Computed values

formula	space group	system	method	remark	result
one Mn atom on free-standing monolayer 1H-WS2 with one W vacancy	-	where it lands, in a periodic sheet of 80 atoms	r2SCAN+rVV10	-	highest occupied level relative to vacuum on the atom side -5.20 eV; lowest unoccupied eigenvalue aligned to the electrostatic vacuum potential on the atom's side -4.78 eV
V_O in low-density a-InGaZnO₄ (5.24 g/cm³)	-	168-atom supercell, sample 4	DD-PBE0 + transition-state theory with r2SCAN prefactors	a learned potential made the glass; not checked against measurements	log₁₀ D_eff (cm² s⁻¹) at 100 °C, accounting for trapping in charge state 0, with the Fermi level at the conduction-band minimum -33.1; log₁₀ D_eff (cm² s⁻¹) at 200 °C, accounting for trapping in charge state 0, with the Fermi level at the conduction-band minimum -25.8; log₁₀ D_eff (cm² s⁻¹) at 300 °C, accounting for trapping in charge state 0, with the Fermi level at the conduction-band minimum -21.0; log₁₀ D_eff (cm² s⁻¹) at 400 °C, accounting for trapping in charge state 0, with the Fermi level at the conduction-band minimum -17.6
gas-phase reaction [BeI2]2 → 2 BeI2	-	-	a collision-limit estimate on CCSD(T)//PBE0-D3(BJ)	not checked against measurements	log10 k∞ (s⁻¹), upper bound, 200 °C 7.3; log10 k∞ (s⁻¹), upper bound, 300 °C 9.1; log10 k∞ (s⁻¹), upper bound, 400 °C 10.4
C	Fd-3m	ordered alloy with Ga on 1 of 16 C sites, neutral C15Ga cell of symmetry F-43m, in shear on (111) along [11-2], other stresses relaxed	DFT-PBEsol	-	shear stress (true) at 21% applied shear strain 49.8 GPa; shear stress (true) at 23.2% applied shear strain 50.9 GPa; shear stress (true) at 24% applied shear strain 51.0 GPa; shear stress (true) at 24.5% applied shear strain 51.1 GPa; shear stress (true) at 25.4% applied shear strain 49.6 GPa